First-principles data

At the r2SCAN level, Ti2MoSi (P4/mmm) shows a maximum ρλ over the transport axes of 19.4 ×10⁻¹⁶ Ω m².

According to r2SCAN+U, CuNiCrO4 (Imma) has a maximum ρλ over the transport axes of 107 ×10⁻¹⁶ Ω m² and a degree of transport spin polarisation of 100 %.

According to r2SCAN, ZrNiSi2 (Cmcm) has a maximum ρλ over the transport axes of 53.4 ×10⁻¹⁶ Ω m².

According to r2SCAN, LaRhPd2Al4 (R-3m) has a maximum ρλ over the transport axes of 25.3 ×10⁻¹⁶ Ω m².

At the r2SCAN+rVV10 level, CaSnSb (Cmcm) shows a maximum ρλ over the transport axes of 17.4 ×10⁻¹⁶ Ω m².

According to r2SCAN, Ce3NiPt2Pb2Sn (Amm2) has a maximum ρλ over the transport axes of 51.9 ×10⁻¹⁶ Ω m² and a degree of transport spin polarisation of -6 %.

According to r2SCAN+rVV10, Y6Si2BiSe3 (C2/m) has a maximum ρλ over the transport axes of 48.8 ×10⁻¹⁶ Ω m².

At the r2SCAN level, Sc2ZrAlN (P4/mmm) shows a maximum ρλ over the transport axes of 17.6 ×10⁻¹⁶ Ω m².

According to r2SCAN, WNi2RhPt2 (Pmc21) has a maximum ρλ over the transport axes of 18.5 ×10⁻¹⁶ Ω m² and a degree of transport spin polarisation of 5 %.

According to r2SCAN, CuAg6Au12 (R-3) has a maximum ρλ over the transport axes of 11.8 ×10⁻¹⁶ Ω m².

At the r2SCAN level, La2ZnIn8 (P4/mmm) shows a maximum ρλ over the transport axes of 18.3 ×10⁻¹⁶ Ω m².

According to r2SCAN, Sc2RhAl8 (P4/mmm) has a maximum ρλ over the transport axes of 26.3 ×10⁻¹⁶ Ω m².

According to r2SCAN+rVV10, La3TiSb5 (P6_3/mcm) has a maximum ρλ over the transport axes of 55.7 ×10⁻¹⁶ Ω m².

At the r2SCAN level, YAgIn2 (I4/mmm) shows a maximum ρλ over the transport axes of 30.5 ×10⁻¹⁶ Ω m².

At the r2SCAN level, YbRhSn (P-62m) shows a maximum ρλ over the transport axes of 23.4 ×10⁻¹⁶ Ω m².

At the r2SCAN level, Au5In3 (Cmcm) shows a maximum ρλ over the transport axes of 16.8 ×10⁻¹⁶ Ω m².